{"formula": "Br5 H1 K6", "sg": "C2/m, monoclinic", "xc": "r2SCAN+rVV10 shifted to the HSE06 gap", "direct-transition absorption onset at α = 1 × 10⁴ cm⁻¹ [eV]": 4.96, "theoretical optical absorption onset relative to E_g [eV]": 0.16, "direct-transition absorption onset at α = 10 × 10⁴ cm⁻¹ [eV]": 5.18, "α_dir(589 nm) [per μm]": 0.00, "η_max of an ideal 0.5 μm thick solar cell (direct transitions only) [%]": 0.0}
{"formula": "C₇H₁₆NPSi", "sg": "P2₁/m, monoclinic", "xc": "r2SCAN+rVV10", "electron density-of-states effective mass [m0]": 6.7, "effective DOS N_c (T = 300 K) [cm⁻³]": 4.4e+20, "energy offset of the second conduction band from the first [eV]": 0.00, "m_h [m0]": 4.1, "hole density-of-states effective mass [m0]": 4.4, "300 K effective density of valence-band states N_V [cm⁻³]": 2.3e+20}
{"formula": "Mn1 S1 Te1", "sg": "P3m1, trigonal", "xc": "r2SCAN+rVV10", "electron occupation of the 3d subshell per manganese atom": 5.4, "occupied Mn 3d band centre relative to E_F [eV]": -3.46, "electron occupation of the 5s subshell per tellurium atom": 1.9, "occupied Te 5s band centre relative to E_F [eV]": -11.44, "electron occupation of the 5p subshell per tellurium atom": 4.2, "occupied Te 5p band centre relative to E_F [eV]": -3.07}
{"formula": "Ba2 Ni5 Sn4", "sg": "C2/m, monoclinic", "xc": "r2SCAN meta-GGA", "unscreened plasma energy of the conduction electrons [eV]": 3.10, "minimum unscreened plasma energy over polarizations [eV]": 2.11, "lowest plasmon frequency [eV]": 11.79, "−ε_1/ε_2 at 633 nm": 0.11, "opaque-surface solar absorptance α_sol [%]": 48, "fraction of daylight transmitted by a 10-nm-thick film [%]": 41}